Q: What does HSE06 give for CsRb2TlBr4 in No. 10?
A: The calculated energy gap is 4.69 eV.

Q: What does r²SCAN give for Pt3Cd in No. 65?
A: The optical absorption per unit volume of a small spherical particle in water between 400 and 700 nm is 18 μm²/μm³ and the optical absorption per unit volume of a small spherical particle in water between 700 and 1350 nm is 3.4 μm²/μm³.

Q: What does r2SCAN+U give for Na2NpCl5 in No. 63?
A: The EFG Vzz (Na) is 0.179 ×10²¹ V/m², the asymmetry parameter of the electric field gradient at Na is 0.19, the magnitude of e²qQ/h at the Na site is 0.449 MHz and the highest zero-field quadrupole resonance frequency of the Na nuclei is 0.226 MHz.

Q: What does r²SCAN give for CrNi5Sb in P4/mmm?
A: The R(450 nm) is 60 %, the R(550 nm) is 65 %, the R(633 nm) is 68 % and the R(650 nm) is 68 %.